DFT results

Formula	Symmetry	Theory	Result
MgBe3Cd2Se6	P1	HSE06 hybrid DFT	theoretical density 4.728 g/cc; average nearest-neighbor distance 2.326 Å; a 6.857 Å; b-axis length 6.866 Å; c-axis length 6.871 Å; average distance from Be to its 4 nearest neighbors 2.275 Å
Mg2Zn4S5Se	P1	HSE06 hybrid DFT	theoretical density 3.559 g/cc; average nearest-neighbor distance 2.374 Å; a 6.796 Å; b-axis length 6.810 Å; c-axis length 7.497 Å; average distance from Zn to its 4 nearest neighbors 2.377 Å
LaScPd10Ge4	C2/m	r2SCAN meta-GGA	theoretical density 9.332 g/cc; average nearest-neighbor distance 2.511 Å; a 10.58 Å; b-axis length 7.209 Å; c-axis length 7.705 Å; ∠(a, c) of the conventional cell 111.2 deg
CoRhNi4Al8	P2/m	r2SCAN meta-GGA	theoretical density 5.533 g/cc; average nearest-neighbor distance 2.422 Å; a 6.912 Å; b-axis length 4.036 Å; c-axis length 7.000 Å; ∠(a, c) of the conventional cell 109.7 deg
Rb4ICl7	Amm2	HSE06 hybrid DFT	theoretical density 2.475 g/cc; average nearest-neighbor distance 2.766 Å; a 6.406 Å; b-axis length 6.473 Å; c-axis length 23.20 Å; nearest-neighbor distance averaged over Cl atoms 2.383 Å
La2AsN	P4/mmm	r2SCAN meta-GGA	theoretical density 6.168 g/cc; average nearest-neighbor distance 2.908 Å; average distance from N to its 6 nearest neighbors 2.912 Å; average distance from As to its 6 nearest neighbors 2.912 Å
In2Al4P3As3	Cm	r2SCAN meta-GGA	theoretical density 3.893 g/cc; average nearest-neighbor distance 2.439 Å; average distance from Al to its 4 nearest neighbors 2.431 Å
Ba2Ag3PdZn4	C222	r2SCAN meta-GGA	theoretical density 7.093 g/cc; average nearest-neighbor distance 2.784 Å; a 6.635 Å; b-axis length 10.07 Å; c-axis length 6.769 Å; average distance from Ag to its 4 nearest neighbors 2.673 Å
KRbLi2Te2	P4mm	HSE06 hybrid DFT	theoretical density 3.480 g/cc; average nearest-neighbor distance 3.104 Å; average distance from Rb to its 14 nearest neighbors 3.879 Å; average distance from K to its 14 nearest neighbors 3.848 Å
CaAu4P2	P42/mnm	r2SCAN meta-GGA	theoretical density 11.10 g/cc; average nearest-neighbor distance 2.469 Å; a 8.022 Å; c-axis length 4.139 Å; average distance from Au to its 9 nearest neighbors 2.915 Å
Pd4Pt2CoAl2	Cm	r2SCAN meta-GGA	theoretical density 12.01 g/cc; average nearest-neighbor distance 2.557 Å; average distance from Pd to its 12 nearest neighbors 2.768 Å; average distance from Pt to its 12 nearest neighbors 2.767 Å
Ir2Ni10Cu3Au	Pmmm	DFT (PBEsol)	theoretical density 12.27 g/cc; average nearest-neighbor distance 2.493 Å; a 5.055 Å; b-axis length 5.150 Å; c-axis length 7.064 Å; average distance from Cu to its 12 nearest neighbors 2.522 Å
Rb2Ag2CdHgSe4	C222	HSE06 hybrid DFT	theoretical density 5.962 g/cc; average nearest-neighbor distance 2.934 Å; a 6.221 Å; b-axis length 14.62 Å; c-axis length 6.222 Å; average distance from Hg to its 8 nearest neighbors 2.941 Å
Zr8AlIn3	Imm2	r2SCAN meta-GGA	theoretical density 6.949 g/cc; average nearest-neighbor distance 2.913 Å; a 5.023 Å; b-axis length 12.05 Å; c-axis length 8.698 Å; average distance from In to its 11 nearest neighbors 3.134 Å
Co2PdAu6	C2/m	r2SCAN meta-GGA	theoretical density 16.06 g/cc; average nearest-neighbor distance 2.749 Å; a 9.061 Å; b-axis length 4.132 Å; c-axis length 8.386 Å; ∠(a, c) of the conventional cell 112.1 deg
HgZn2Cd2STe4	C2	r2SCAN meta-GGA	theoretical density 6.038 g/cc; average nearest-neighbor distance 2.572 Å; average distance from Zn to its 4 nearest neighbors 2.585 Å; average distance from Cd to its 4 nearest neighbors 2.768 Å
Cd2SnSiP4	Ama2	r2SCAN meta-GGA	theoretical density 4.393 g/cc; average nearest-neighbor distance 2.345 Å; a 8.201 Å; b-axis length 8.197 Å; c-axis length 11.15 Å; average distance from Cd to its 4 nearest neighbors 2.559 Å
SiBiTe3	P-31m	r2SCAN+rVV10	theoretical density 6.083 g/cc; average nearest-neighbor distance 2.611 Å; a 7.301 Å; c-axis length 7.331 Å; average distance from Si to its 4 nearest neighbors 2.472 Å
Al4Se5S	Cm	HSE06 hybrid DFT	theoretical density 3.561 g/cc; average nearest-neighbor distance 2.320 Å; a 6.824 Å; b-axis length 11.53 Å; c-axis length 6.821 Å; ∠(a, c) of the conventional cell 111.6 deg
CoPt4Cu7	P2/m	r2SCAN meta-GGA	theoretical density 13.76 g/cc; average nearest-neighbor distance 2.564 Å; a 5.272 Å; b-axis length 3.695 Å; c-axis length 8.335 Å; ∠(a, c) of the conventional cell 107.3 deg
Ca4Ag3PdZn2	C2	r2SCAN meta-GGA	theoretical density 5.192 g/cc; average nearest-neighbor distance 2.810 Å; a 10.05 Å; b-axis length 5.823 Å; c-axis length 8.765 Å; ∠(a, c) of the conventional cell 116.0 deg
La2YP2	P4/mbm	r2SCAN meta-GGA	theoretical density 5.531 g/cc; average nearest-neighbor distance 2.958 Å; a 7.890 Å; c-axis length 4.134 Å; average distance from P to its 9 nearest neighbors 3.141 Å
Sc6IrRh3Cu2	Cm	r2SCAN meta-GGA	theoretical density 7.396 g/cc; average nearest-neighbor distance 2.783 Å; a 9.186 Å; b-axis length 6.364 Å; c-axis length 7.272 Å; ∠(a, c) of the conventional cell 108.5 deg
In4Cu4BiSb3	P-43m	r2SCAN meta-GGA	theoretical density 7.900 g/cc; average nearest-neighbor distance 2.779 Å; a 6.469 Å; average distance from Sb to its 4 nearest neighbors 2.779 Å; average distance from Bi to its 4 nearest neighbors 2.869 Å